Simulation summary

## ordered CdS0.4Se0.2Te0.4 (I-4m2)
HSE06 results
calculated smallest direct gap: 1.303 eV
hole mass (harmonic mean over directions): 0.314 m_e

## ordered IrSbSe0.75S0.25 (R3)
SCAN+rVV10 results
calculated smallest direct gap: 1.617 eV

## SrAg2Se2 (I4/mmm), in the SrAg2Te2 lattice
PBEsol results
remark: doubtful: the gap is so narrow that the bands may be crossed or inverted
calculated smallest direct gap: 0.186 eV

## HfZr4Se10 (P-3m1), +3% uniaxial strain along [11-20]
r2SCAN+rVV10 results
calculated smallest direct gap: 1.108 eV

## Sr3LaY3O9 (R3)
PBEsol results
calculated smallest direct gap: 3.533 eV

## zircon-type YVO4
SCAN results
calculated smallest direct gap: 3.330 eV
measured: band gap = 3.8 eV

## AuAgCl6 (R-3), (0001) plane strained biaxially by -1.5%
r²SCAN results
calculated smallest direct gap: 0.539 eV

## ordered In0.8Al0.2As (I-4m2), in the In4AlP5 lattice
HSE06 results
calculated smallest direct gap: 1.457 eV

## Ga3NP2 (Imm2)
r2SCAN+D3(BJ) results
calculated smallest direct gap: 0.699 eV

## ordered PtS0.5SeTe0.5 (P3m1)
HSE06 results
calculated smallest direct gap: 1.258 eV

## MgCu2GeTe3Se (Cm), in the MgCu2SiTe3Se lattice
r2SCAN0 results
calculated smallest direct gap: 2.015 eV

## Mg4As2O (I4/mmm)
r²SCAN results
calculated smallest direct gap: 2.085 eV

## 2H-BaNiO3 (P63/mmc), biaxially strained by +1.5% in the (10-10) plane, cell otherwise fixed
HSE12s results
calculated smallest direct gap: 3.509 eV

## ordered Ge0.5Si0.5C (R3m), under uniaxial strain of -0.5% in the [0001] direction
B3LYP results
calculated smallest direct gap: 3.650 eV

## Rb2HgSe2 (I4/mmm), on the lattice of K2HgSe2
evGW@r2SCAN results
calculated smallest direct gap: 3.959 eV

## Hf3Ge3N8 (R-3m), +3% biaxial strain in the (11-20) plane, other dimensions held
HSE06 results
calculated smallest direct gap: 2.427 eV